First-principles data

Formula  Space group  Case  Method  Remark  Result
amorphous phase of In-Ga-Zn-O with 2:3:1 cation stoichiometry  -  Zn atom (neighbours O at 1.96, 1.99, 2.04 and 2.07 Å; nearest metal Ga at 2.62 Å; 3.15 Å from the defect) at an O vacancy holding one H (charge 0; as H on metal; the missing O was bonded to 3 In; nearest metals In at 2.0 Å, In at 2.1 Å, Ga at 2.4 Å, In at 2.6 Å and Ga at 3.1 Å)  HSE06 on r2SCAN geometries  a learned potential made the glass; it may ionize in a larger cell; this form is never the stable one in HSE06  site-projected s spin magnetisation (PAW sphere) 0.015 electrons; p contribution to the atom's net spin in its projector augmented-wave (PAW) sphere 0.024 electrons; d spin density integrated over the atom's PAW sphere 0.026 electrons
the gas-phase dissociation Ti(NMe2)3(OSiH3) → Ti(NMe2)3 + SiH3O  -  -  B2GP-PLYP-D3(BJ)//ωB97X-D3(BJ)  not checked against measurements  0 K bond dissociation energy 5.68 eV
the reaction Ru(CH3)Cp(CO)2* → Ru(cyclo[CCHCHCHCH])(CH3)(CO)2* + H* on Ru(0001) precovered with 10.1 O per nm²  -  1.59 nm² cell  harmonic transition-state theory on RPBE//rev-vdW-DF2  any barrier to entering the layer is left out; may be too fast, as any rise to the separated fragments isn't counted  log10 of the reactive uptake coefficient at 300 °C, excluding site blocking by the layer -20.4
elementary step CH3CCH* + * → CH3CC* + H* on Ni2Al3(10-11) with Al termination  -  -  rev-vdW-DF2  -  TS C···H distance (bond cleavage) 1.80 Å; rigid-slab imaginary frequency at the first-order saddle point, given as a positive number 737 cm^-1; net Bader charge on the adsorbate in the activated complex -2.76 e; E_ZPE(TS) − E_ZPE(IS) -0.14 eV
gaseous AsH2(NEt2)  -  name: (diethylamino)arsine  binary-encounter-Bethe (BEB) theory on G0W0 levels//ωB97X-D3(BJ)  not checked against measurements  electron-impact TICS at 70 eV 19.3 Å²; electron-impact TICS at 100 eV 18.5 Å²; electron-impact TICS at 200 eV 14.3 Å²; electron-impact TICS at 500 eV 8.24 Å²; electron-impact TICS at 1000 eV 4.95 Å²
gaseous WBr3Cl2  -  -  ωB97X-D3(BJ)  -  electric dipole magnitude 0.65 D
bare monoclinic HfO2(001)  -  C atom (bonded to 3 H and N; one of 8 alike) of intact adsorbed Hf(NMe2)4, coverage 0.95 per nm²  r2SCAN+rVV10  the surface is metastable, as it has a lower form; partly dissociated, with a bond stretched by over 18%; includes a rearrangement of the slab  smallest bonded C–H distance 1.09 Å; d_max(C–H) 1.10 Å; interatomic distance between bonded C and N atoms 1.47 Å; z coordinate relative to the highest non-hydrogen atom of the slab without adsorbate 1.9 Å
SiCl3OCH(CH2N(CH3)2)(CH3) on Ni/Si-terminated NiSi (010) in the b < a < c axis setting  -  -  rev-vdW-DF2  the surface itself rearranges  change in zero-point energy upon adsorption 0.04 eV; q_ads (Bader) -0.08 e; work function shift on adsorption at 1 adsorbate per 1.73 nm² -0.77 eV; highest unscaled harmonic adsorbate frequency ω_max 3047 cm^-1
the reaction CoH(PF3)4* → Co(PF3)4* + H* on Co/Si-terminated CoSi(100) precovered with 2.6 N(CH3)2 per nm²  -  1.56 nm² cell  harmonic transition-state theory on RPBE//rev-vdW-DF2  may be too fast, as any rise to the separated fragments isn't counted  log10 of the reactive uptake coefficient at 300 °C, excluding site blocking by the layer -19.5
Si dangling bond bonded back to two Si atoms and one O atom near the interface between SiO2 and Si(001), model 3  -  0.7 Å into the Si from interface 2, total charge 0, reaction: Si-H + HF → Si-F + H2  r2SCAN+rVV10  one path at one site in one model; an end point may not be fully relaxed; the path dips below its end; the products have a lower arrangement; not checked against measurements  activation energy of the reverse reaction 1.45 eV; reaction energy, ΔE -0.24 eV
Si–N bond-breaking reaction between HF and SiF3-NHSiH3 (silicon nitride in the cluster approximation) under aqueous conditions  -  microsolvated with 1 extra H2O, 1 mol·L⁻¹ etchant, associative (via adduct)  ωB97M-V/SMD//B3LYP-D4  this method missed its lab check; rough, as its top isn't a saddle; ωB97M-V's Si-N barriers are far below those from measured etch rates  largest free energy barrier at 25 °C measured from the reactants or any preceding minimum 50.6 kJ mol⁻¹; log10 of the reaction rate per bond in 1/s from the Eyring equation at 25 °C with 1 M etchant 3.9
initially bare α-quartz SiO2(0001), closed by siloxane bridges, after replacing 1.4 O per nm² by S  -  reaction O(surface) + 1/2 S2(g) → S(surface) + 1/2 O2(g), periodic surface cell, 1.44 nm² in area  rev-vdW-DF2//r2SCAN+rVV10  not checked against measurements  coverage-averaged reaction energy, 0 → this coverage 3.21 eV
amorphous In-Ga oxide (In:Ga = 1:1)  -  In atom (bonded to 5 O; 3.29 Å from the defect) at an O vacancy holding two H (charge +2; as one H on metal and a hydroxyl; the missing O was bonded to 3 Ga; nearest metals Ga at 1.9 Å, Ga at 2.0 Å, Ga at 2.4 Å, In at 3.3 Å and Ga at 3.3 Å)  DFT (r2SCAN)  not checked against measurements; a learned potential made the glass; without the cell's charged background, about 0.2 eV higher per unit of positive charge; with the core hole its sign may differ  In 1s binding energy shift in the initial-state approximation, relative to the In mean in the pristine film 0.12 eV; initial-state chemical shift of the In 1s XPS binding energy from the same atom's defect-free value -0.03 eV
amorphous phase of In-Ga-Zn-O with 10:1:1 cation stoichiometry  -  In atom (bonded to 4 O; 3.79 Å from the defect) at interstitial H (charge +1; as a hydroxyl; nearest metals In at 2.4 Å, In at 2.6 Å, In at 2.7 Å, In at 2.8 Å and In at 3.1 Å)  HSE06 on r2SCAN geometries  such values missed their lab check, which had only other elements; a learned potential made the glass  indium-115 quadrupolar coupling C_Q -229 MHz
Si-site-doped SiGe (F-43m) with 7.3×10²⁰ V atoms per cm³ (3.12% of that sublattice)  -  ordered alloy, neutral dopants in a periodic supercell, undoped r2SCAN lattice parameters, without SOC  HSE06 on r2SCAN geometries  not checked against measurements  mean energy of the lowest V d majority-channel level in the conduction band above the VB edge 1.29 eV; onset of the lowest majority-spin V d-derived states in the conduction band above the VBM 1.29 eV; maximum energy of the lowest majority-spin V d-like conduction-band resonance above E_VBM 1.29 eV; occupation of the lowest majority-spin V d state in the CB 0.0 %; localization on V of the lowest majority-spin V d level in the CB 55 %
h-boron nitride  P63/mmc, #194  C–Mg complex (C_B–Mg_B), at the measured lattice, charge +1, spin 1/2, about C1 symmetry, nucleus: N with 2 B at 1.42 to 1.43 Å and 1 Mg at 1.97 Å, with the most spin  hybrid DFT (HSE06)  -  l = 1 component of the spin population in the atom's PAW sphere 0.399 electrons